With hybrid DFT (HSE06), we obtain for a N-on-Al antisite (NAl) in aluminium nitride (AlN) (charge +3, spin 1/2, about Cs symmetry, nucleus: Al with 4 N at 1.86 to 1.89 Å, 1.88 Å from the atom with the most spin, mean of 2 alike) (remark: the isotropic part lacks core polarization) a smallest-magnitude principal value of the ²⁷Al hyperfine tensor of -27.1 MHz, a ²⁷Al principal hyperfine constant Aii (middle in magnitude) of -30.7 MHz and an aluminum-27 A-tensor principal value with the largest magnitude of -31.5 MHz. With harmonic transition-state theory on r2SCAN+rVV10//rev-vdW-DF2, we obtain for the reaction cyclo[CH2CH2CH2CHCH]* → cyclo[CH2CH2CHCHCH]* + H* on Si-terminated tetragonal MoSi2(112) (remark: the same calculation in rev-vdW-DF2 missed its lab check on barriers; the surface itself rearranges) a base-10 logarithm of the per-site reverse rate constant in s⁻¹ at 300 °C and unit coverages of 5.4. With transition-state theory on HSE06-D3(BJ)//r2SCAN+rVV10, we obtain for HfCl4 adsorbed on a full inhibitor layer of bis(dimethylamino)dimethylsilane (bound by SiMe2(NMe2)2 + H* → SiC4H12N* + C2H7N; 1.7 per nm²) on amorphous HfO2 with 6.7 OH per nm² (1.19 nm² cell) (remark: not checked against measurements; one patch of a glass that a learned potential made; with estimated vibrations) an Arrhenius Ea for molecular desorption at 250 °C of 2.46 eV, a lg(k_des/s⁻¹), molecular desorption, T = 150 °C of -10.8, a lg(k_des/s⁻¹), molecular desorption, T = 250 °C of -5.2 and a lg(k_des/s⁻¹), molecular desorption, T = 350 °C of -1.4. With scalar-relativistic r2SCAN, we obtain for an isolated pair of neutral Ni and Xe atoms (lowest electronic state found) an energy of the second-lowest electron configuration found relative to the lowest at r = 2.2 Å of 0.09 eV, an energy of the second-lowest electron configuration found relative to the lowest at r = 2.4 Å of 0.19 eV, an energy of the second-lowest electron configuration found relative to the lowest at r = 2.6 Å of 0.16 eV and an energy of the second-lowest electron configuration found relative to the lowest at r = 2.8 Å of 0.14 eV. Calculations on a Cl atom (in Cl3MoO; bonded to Mo) of reacted MoOCl4 (split into Cl3MoO (on Mo and O) and Cl (on Mo)) on 0.5 ML O(3-fold hollow)/Mo(110)-(2×1) (coverage 0.89 per nm²) with r2SCAN on r2SCAN+rVV10 geometries (remark: other products may be lower) yield a ground-state partial charge on Cl from Bader analysis of -0.50 e, a final-state Bader charge of Cl, including the core-hole charge of 0.04 e and a ΔN_Bader of the adsorbate (core-hole state minus ground state, overestimates charge transfer) of 0.77. Calculations on the gas-phase dissociative electron attachment e⁻ + B(vinyl)3 → B(vinyl)2⁻ + C2H3 with ωB97M-V//ωB97X-D3(BJ) (remark: not checked against measurements) yield a thermodynamic threshold energy at 0 K of 4.07 eV. With scalar-relativistic r2SCAN, we obtain for the Na–Hf pair (neutral atoms, isolated) (lowest electronic state found) a highest occupied molecular orbital (HOMO) energy at r = 2 Å of -2.75 eV, a highest occupied molecular orbital (HOMO) energy at r = 2.2 Å of -2.65 eV, a highest occupied molecular orbital (HOMO) energy at r = 2.4 Å of -2.55 eV, a highest occupied molecular orbital (HOMO) energy at r = 2.6 Å of -2.82 eV and a highest occupied molecular orbital (HOMO) energy at r = 2.8 Å of -2.93 eV. Calculations on an H atom (neighbours In at 1.80 Å (which has 4 O), In at 2.25 Å (5 O); nearest O at 2.59 and 2.62 Å) at an O vacancy holding two H (charge +2; as one H on metal and a hydroxyl; the missing O was bonded to 4 In; nearest metals In at 2.0 Å, In at 2.3 Å, In at 2.4 Å, In at 3.0 Å and In at 3.7 Å) in amorphous In2O3 with DFT (r2SCAN) (remark: such values missed their lab check, which had only other elements; a learned potential made the glass) yield a ²H QCC (C_Q) of 0.042 MHz and a quadrupolar asymmetry of 0.29.